DFT results

Compound  Theory  Remark  Result
bilayer PtTe2  r2SCAN+rVV10  -  normal stiffness per unit area 91.4 GPa/nm; shear stiffness per unit area 64.1 GPa/nm; interlayer gap between outermost atomic planes 2.611 Å
bilayer NiCl2  r2SCAN+rVV10  this method failed a lab check: normal stiffness  normal stiffness per unit area 51.2 GPa/nm
two-layer GeP$_{2}$S$_{6}$ slab  r2SCAN+rVV10  -  normal stiffness per unit area 56.4 GPa/nm; shear stiffness per unit area 12.5 GPa/nm; interlayer gap between outermost atomic planes 3.210 Å
two-layer FeO(OH) slab  r2SCAN+rVV10  this method failed a lab check: normal stiffness  normal stiffness per unit area 195.1 GPa/nm